r2SCAN+rVV10 gives the (11-20) facet of rhombohedral PtNiF$_2$ in R-3m (thickness t = 4.2 Å) a magnetic moment of 0.57 μB per atom.
SCAN+rVV10 predicts that orthorhombic FeCo$_2$B in Pna2$_1$ has a magnetic moment of 1.32 μB per atom.
HSE06 predicts that the (010) facet of monoclinic CaCoTeO$_5$ in C2/c (thickness t = 9.2 Å) has a magnetic moment of 0.38 μB per atom.
HISS predicts that the (010) facet of orthorhombic VPd$_5$ in Cmmm (thickness t = 17.1 Å) has a magnetic moment of 0.27 μB per atom.
PBEsol predicts that the (110) surface of Ti5Co4Cu in P4/mmm (6.2 Å film) has a magnetic moment of 0.01 μB per atom.
PBEsol gives the (001) facet of gamma-manganese dioxide in C2/m (thickness t = 19.6 Å) (remark: not the ground state) a magnetic moment of 1.00 μB per atom.
r2SCAN predicts that the (001) facet of monoclinic Co$_6$Cu in C2/m (thickness t = 7.3 Å) has a magnetic moment of 1.64 μB per atom.
PBEsol predicts that the (001) facet of orthorhombic UPO$_4$Cl in Cmcm (thickness t = 3.5 Å) has a magnetic moment of 0.29 μB per atom.
SOGGA predicts that orthorhombic ordered EuSe$_{1.5}$S$_{0.5}$ in Imm2 has a magnetic moment of 2.00 μB per atom.
PBEsol predicts that orthorhombic CoPtNi$_4$ in Cmmm has a magnetic moment of 0.78 μB per atom.
HSE06 gives the (100) facet of monoclinic HfVO$_4$ in C2/m (thickness t = 18.1 Å) a magnetic moment of 0.17 μB per atom.
r2SCAN predicts that rhombohedral AgCuF$_6$ in R-3 has a magnetic moment of 0.00 μB per atom.
r2SCAN gives MoCo4 in C2/m a magnetic moment of 1.11 μB per atom.
rVV10 predicts that monoclinic VPt$_3$S$_4$Se$_4$ in Pm has a magnetic moment of 0.08 μB per atom.
rMS-RPBEl predicts that the (10-11) facet of rhombohedral FeRh$_4$Si$_2$ in R-3m (thickness t = 10.4 Å) has a magnetic moment of 0.62 μB per atom.
r2SCAN predicts that monoclinic ScCr$_2$Te$_4$ in C2/m has a magnetic moment of 1.00 μB per atom.
PBEsol predicts that the (110) surface of Cs2RbFeF6 in Fm-3m (13.0 Å film) has a magnetic moment of 0.50 μB per atom.
r2SCAN gives the (11-20) facet of trigonal RbMnVCl$_6$ in P312 (thickness t = 9.5 Å) a magnetic moment of 0.78 μB per atom.
r2SCAN predicts that the (11-20) facet of hexagonal EuAuAs in P6$_3$/mmc (thickness t = 4.4 Å) has a magnetic moment of 2.33 μB per atom.
mBEEF predicts that the (010) facet of orthorhombic Fe$_3$Ni in Immm (thickness t = 9.8 Å) has a magnetic moment of 2.32 μB per atom.
HSEsol predicts that the (110) facet of tetragonal MnCo$_2$Ga$_3$ in P4/mmm (thickness t = 3.9 Å) has a magnetic moment of 1.24 μB per atom.
r2SCAN+rVV10 predicts that trigonal BaMnP$_2$S$_8$ in P-3 has a magnetic moment of 0.25 μB per atom.
BEEF-vdW gives the (100) facet of orthorhombic Ti$_2$Cu$_3$Al in Cmmm (thickness t = 6.2 Å) a magnetic moment of 0.34 μB per atom.
PBEsol predicts that a (100) film of YMnFeGe2 (about 8 Å thick) has a magnetic moment of 0.66 μB per atom.